Within HSE06 on r2SCAN geometries, an O atom (bonded to 1 In, 1 Ga and 1 Zn at 1.84 to 2.09 Å) in amorphous InGaZnO4 (cooled at 270 K/ps) (defect-free, quenched sample 1) (remark: such values missed their lab check; a learned potential made the glass) is found to have an oxygen-17 quadrupolar coupling C_Q of -5.97 MHz.